Simulation summary

Crystal & Space group & Method & Result \\
\hline
CaLaPd5Sn2 & P4/mmm & r²SCAN & electron occupation of the 5s subshell per tin atom 1.4; tin 5s band centre (filled states only, Fermi level at zero) -8.11 eV; electron occupation of the 5p subshell per tin atom 3.1; tin 5p band centre (filled states only, Fermi level at zero) -3.05 eV \\
K2VCl4F & P4/mmm & r²SCAN+U+rVV10 & effective mass of holes in the c direction 6.8 m0 \\
LaRhGa4Ge2 & P4/mmm & r²SCAN & mean net atomic charge of La from Bader analysis 1.50 e; mean net atomic charge of Rh from Bader analysis -1.04 e; mean net atomic charge of Ga from Bader analysis 0.26 e; mean net atomic charge of Ge from Bader analysis -0.74 e \\
Li₆NBr₃ & Ibca & r²SCAN shifted to the HSE06 gap & static index of refraction (electronic only) 1.80; high-frequency relative permittivity 3.24; RI at 589 nm 1.86; birefringence Δn at long wavelengths 0.017; optical anisotropy Δn (589 nm) 0.026; reciprocal dispersive power 19 \\